DFT results

Sb2SSeTe (R3m), -2.25% biaxial (0001) strain at constant perpendicular cell length by GW (G0W0@PBE) (remark: doubtful: the step to a band edge, which was taken from another method's bands, may not hold here) -> theoretical electronic band gap 0.23 eV
ScAl3N4 (P3m1) by SevenNet-l3i5+D3(BJ) (machine-learned potential) -> atomic volume 11.4 A^3/atom
In4PN3 (P-43m) by PBE (remark: without LO-TO splitting) -> top zone-centre optical mode 468 cm⁻¹
θ-Ni2Si, external pressure of 10 GPa by PBE (remark: doubtful: the average over energy may be far from the value at the Fermi level itself, and can even change the other way) -> electronic density of states near the Fermi level (within about 0.2 eV) 0.549 states/eV per atom
ReSSe (P-3m1) by optB88-vdW -> E_f -0.27 eV atom⁻¹
HfZrN2O (Cm), +1.5% isotropic strain within the (010) plane by MACE-MPA-0 (machine-learned potential) -> atomic volume 12.5 A^3/atom
Sc2AlP3 (P-6m2) by SevenNet-l3i5 (machine-learned potential) -> E_f -1.03 eV atom⁻¹
ZrTi2Mo2N5 (C2/m), -3% biaxial strain in the (001) plane, other dimensions held by PET-OMat-S (machine-learned potential) -> elastic strain energy 44.57 meV atom⁻¹, mean in-plane stress σ∥ (positive = tensile) -24.90 GPa